Calculated properties

Within r2SCAN ΔSCF, interstitial N in zinc-blende GaAs (space group F-43m) (charge -1, atom: As with 1 N at 1.84 Å and 3 Ga at 2.37 to 2.69 Å, 1.8 Å from the defect) (remark: such values missed their lab check; one k-point can split like atoms by about 0.3 eV) is found to have an As 3d core-level shift relative to the perfect crystal of -0.78 eV, an As 3d BE shift due to initial-state effects, relative to the perfect lattice of -0.83 eV and a final-state contribution to the As 3d core-level shift relative to the perfect crystal of 0.05 eV.

As on Si's site next to Te on Si's site in diamond cubic Si (space group Fd-3m) (charge +1, atom: As with 3 Si at 2.35 to 2.36 Å, part of the defect) was studied in PBEsol ΔSCF on r2SCAN geometries (remark: such values missed their lab check; one k-point can split like atoms by about 0.3 eV), where its As 3d BE shift referenced to the arsenic-on-silicon defect with charge +1 equals -1.02 eV.

The complex formed by substitutional As on the Si site and substitutional Ge on the Si site in quartz (SiO2) (space group P3_221, no. 154) (charge -1, atom: As with 4 O at 1.80 to 1.98 Å, part of the defect) was studied in PBEsol ΔSCF on r2SCAN geometries (remark: such values missed their lab check), where its As 3d BE shift referenced to the arsenic-on-silicon defect with charge +1 equals -4.61 eV.